gaseous SbH2(OtBu)⁺, doublet, cation of: (tert-butoxo)dihydridoantimony
functional: ωB97X-D3(BJ)
remark: the ion is at best metastable
Hirshfeld charge of the antimony atom: 0.74 e
Hirshfeld partial charge of each terminal H ligand at the Sb center: 0.04 e
t-butoxide ligand charge (Hirshfeld): 0.17 e
Hirshfeld spin on Sb: 0.54
Hirshfeld spin population of each monatomic H ligand on the central Sb: 0.09
tert-butoxo ligand spin population (Hirshfeld analysis): 0.30